Calculated properties

compound, symmetry, case, functional, remark, result
"dissociation of adsorbed SiH2I2 into adsorbed SiHI2 and H on the Cl-covered, Si-terminated Mo3Si(110) surface (8.9 Cl nm⁻²)", -, surface cell area 1.35 nm², r²SCAN+rVV10//rev-vdW-DF2, not checked against measurements; it may split as it lands; the surface itself rearranges, ΔE_r (each adsorbed species calculated separately) 0.75 eV
H-doped MgZnO2 (Pmc2₁) with 1.56% of the O sites replaced by H (6.6×10²⁰ cm⁻³), -, "ordered alloy, periodic array of neutral dopants, site beside 2 Mg and 2 Zn, at the undoped r2SCAN lattice, a competing form, moved to the site beside 2 Mg and 2 Zn, site symmetry m", r²SCAN, not checked against measurements, energy relative to the preferred form with site symmetry m 0.06 eV; average first-shell distance around hydrogen 2.077 Å; min. NN distance of H 1.872 Å; longest H nearest-neighbor bond length 2.147 Å; H off-center displacement 0.13 Å
trigonal N1 Ta2, P-3m1, "freestanding 1.02-nm-diameter nanowire oriented along the [0001] direction, 30-atom Ta20N10 repeat unit, axial transport at 300 K", PBEsol on rescaled r²SCAN geometries, not checked against measurements; functionals differ widely on its moments, G_ball (ΔE_F = -0.2 eV) 3.80 G₀; G_ball (ΔE_F = -0.1 eV) 3.01 G₀; G_ball (ΔE_F = +0.1 eV) 2.85 G₀; G_ball (ΔE_F = +0.2 eV) 2.55 G₀
otherwise bare AlSb(110), -, "reaction AsH2C(CH3)3(g) + CH3* → AsHC(CH3)3* + CH4(g) (exchange with a surface group; the molecule's H atom bonds to the surface group's C atom, and the rest of the molecule stays on the surface) at a surface Al atom, H adsorbed on a neighbouring Sb atom, 1.61 nm² slab cell", transition-state theory on RPBE//r²SCAN+rVV10, not checked against measurements, log10 of the rate coefficient in s⁻¹ for crossing the barrier out of the adsorbed state at 400 °C 3.4; log10 of the rate coefficient in s⁻¹ for crossing the barrier out of the adsorbed state at 550 °C 5.1; log10 of the rate coefficient in s⁻¹ for crossing the barrier out of the adsorbed state at 700 °C 6.2
a-Ga-Zn-O (cation ratio Ga:Zn = 2:1), -, "O atom (neighbours Ga at 1.81 Å (which has 4 O), Ga at 1.86 Å (4 O), Zn at 1.91 Å (4 O)), pristine structure from quench run 7", r²SCAN, not checked against measurements; a learned potential made the glass, "O 1s binding energy shift in the initial-state approximation, relative to the O mean in the pristine film 0.58 eV"
4H-SiC, P63mc, "interstitial Ru, net spin 1 μB at charge +1 and 0 μB at charge 0, in a metastable form at charge 0", r²SCAN + one-dimensional multiphonon theory with HSE06 coupling, "one charge is never the lowest (negative U); a lower electronic state was found; the carrier changes its orbital on the way; from an extrapolated curve; such values missed their lab check badly, and real capture can be far faster", "direct non-radiative multiphonon capture cross-section for electrons at 300 K, defect initially in charge state +1 3.7e-14 cm²"
ligand-exchange pathway from SiF(CH3)3 + Al(CH3)3 to Si(CH3)4 + Al(CH3)2F in the gas phase, -, -, ωB97M-V//ωB97X-D3(BJ), -, "κ_Eckart (highest TS, 100 °C) 1; κ_Eckart (highest TS, 200 °C) 1; κ_Eckart (highest TS, 300 °C) 1; κ_Eckart (highest TS, 400 °C) 1"
Ir_Ru in Ru(10-10) (site depth 0.7 Å), -, -, RPBE on rescaled rev-vdW-DF2 geometries, the same calculation in rev-vdW-DF2 missed its lab check on pure metals, "E_sub (Ir replacing Ru, solid Ir and Ru as references) -0.32 eV; E_seg (vs. equivalent site 4.6 Å deep, negative when this site is preferred) -0.08 eV"
β-Ga2O3, C2/m, "interstitial Al, charge +3, no free-carrier scattering, 1e20 defects/cm³", HSE06 (partly with r²SCAN force constants) + T-matrix and Boltzmann transport, the same calculation in r2SCAN missed its lab check on dopants that give free carriers; the defect's scattering is probably a little low; the longest shear waves are probably too slow, average inverse relaxation time for phonon-defect scattering at 1 THz (force-constant change ΔK only) 2.9 ns⁻¹
uncovered (110) face of molybdenum, -, "surface Mo atom (bonded to 10 Mo, and to C and Al of the adsorbate; 0.2 Å above the adsorbate-free surface's top heavy atom) beside the adsorbed product of the step AlHMe2 → AlMe2* + H*, θ = 0.89 nm⁻²", r²SCAN ΔSCF on r²SCAN+rVV10 geometries, "its lab check passed, but had no case like this; the product may have lower forms", "Mo 3d5/2 BE (vs. E_F, one-point calibration to experiment) 227.93 eV; binding energy offset of the molybdenum 3d5/2 photoemission peak from the substrate's own peak 0.03 eV; initial-state Mo 3d5/2 chemical shift referenced to the substrate signal 0.17 eV; final-state term of ΔE_B(Mo 3d5/2) relative to the substrate peak -0.14 eV"
monoclinic HfO2, P2_1/c, "S–vacancy complex (SO–VO), first O site 3-coordinate by Hf, mean 2.08 Å, second O site 3-coordinate by Hf, mean 2.08 Å, spin-only moments 0 μB (charge +2) and 1 μB (charge +1), charge +1 in a higher-lying local minimum", DD-r²SCAN, it has rearranged away from the named sites; the host also self-traps holes; such values missed their lab check, luminescence band width at 0 K for capture of a hole by the defect with charge +1 0.50 eV
TiSi2O6 (amorphous), -, "reaction Ti-O + NH3 → Ti-NH2 + H-O of one molecule with one Ti-O bond, local geometry of one 1.82 Å bond selected for an energetically low transition state: target Ti linked to 6 O, outgoing O to 1 Si and 1 Ti at 140° relative to the reacting bond", transition-state theory on r²SCAN+rVV10, not checked against measurements; a learned potential made the glass; other bonds change too; the search is unsure in glasses with a metal; the attacked bond doesn't fully break; no tunnelling or back reaction, "log10 of the reaction rate per bond in s⁻¹ at 400 °C, in equilibrium with the gas at 1 bar 3.1; log10 of the reaction rate per bond in s⁻¹ at 900 °C, in equilibrium with the gas at 1 bar 3.7"
"bare θ-TaN(0001), ending in Ta", -, "C atom (in C4H12NSi; bonded to 3 H and N; C-N 1.46 Å) of reacted SiMe2(NMe2)2 (split into C4H12NSi (on Ta) and C2H6N (on Ta)), coverage 1.12 per nm²", r²SCAN on r²SCAN+rVV10 geometries, "the surface is metastable, as it has a lower form; other products may be lower", "ground-state QTAIM charge of C 0.36 e; Bader atomic charge q(C) in the core-hole final state, hole charge counted -0.79 e; number of electrons gained by the adsorbate on core-hole formation from Bader analysis, which overestimates the charge transfer 0.60"
tetragonal SrTiO3, I4/mcm, "Al on Ti's site next to interstitial H, charge +1, spin 1/2, about C1 symmetry, nucleus: O with 2 Ti at 1.94 to 1.99 Å and 3 Sr at 2.63 to 2.85 Å, 5.25 Å from the atom with the most spin", PBEsol on HSE06 geometries, some of the distortion may be the host's own, ¹⁷O A_iso -3.04 MHz; ¹⁷O dipolar hyperfine coupling T (A∥ = a_iso + 2T) -5.90 MHz; ¹⁷O quadrupole coupling constant -0.86 MHz; spin density integrated over the atom's Voronoi cell 0.038 electrons
Nb2O5 (amorphous), -, "reaction Nb-O + HF → Nb-F + H-O of one molecule with one Nb-O bond, for one 1.9 Å Nb–O linkage taken as typical, its attacked Nb starting with 6 bonds to O and its outgoing O with 3 to Nb at 106° and 131° to the linkage, once the molecule has reacted", r²SCAN+rVV10, a learned potential made the glass; the attacked bond doesn't fully break, attacked-Nb Bader charge 2.88 e; net atomic charge of the leaving O from Bader analysis -1.30 e; Bader charge on the F atom of the molecule -0.70 e; transferred-H Bader charge 0.68 e
α-cristobalite SiO2(101) with 4.9 single silanols per nm², -, "surface O atom (bonded to H and Si, and to Ga of the adsorbate; donating an H bond to O; 0.1 Å below the adsorbate-free surface's top heavy atom) beside the adsorbed product of the step O-Ga(NMe2)2* + H → O-Ga(NMe2)(NMeCH2)* + H2 (earlier: Ga(NMe2)3 monomer binds at O-H and loses NMe2 as HNMe2), coverage 0.61 per nm²", HSE06 ΔSCF on r²SCAN+rVV10 geometries, "its lab check passed, but had no case like this; the product may have lower forms", "O 1s core ionization energy (relative to the vacuum level of the surface with no adsorbate, calibrated using one experimental peak) 539.64 eV; binding energy offset of the oxygen 1s photoemission peak from the substrate's own peak 1.69 eV"